Pd$_{2}$MnO$_{6}$ [P$\bar{3}$1m, trigonal], at 300 K by r2SCAN+rVV10 -> frequency at 50% cumulative lattice thermal conductivity for 100 nm grains 143 cm-1, frequency at 90% cumulative lattice thermal conductivity for 100 nm grains 286 cm-1
CrScMgS$_{4}$ [Imma, orthorhombic] by r2SCAN and PBEsol+U -> position of the strongest infrared absorption band 267 cm-1, absolute infrared intensity of the most intense band 575 km/mol, ΣI_IR 3560 km/mol, highest LO frequency of the IR-active modes 413 cm-1
UAgCsSe$_{3}$ [Cmcm, orthorhombic] by r2SCAN+rVV10 -> theoretical band gap 0.34 eV
GaNi$_{2}$AgF$_{8}$ [Cmmm, orthorhombic] by r2SCAN+U (remark: without LO-TO splitting) -> maximum zone-center phonon frequency (no LO-TO splitting) 563 cm-1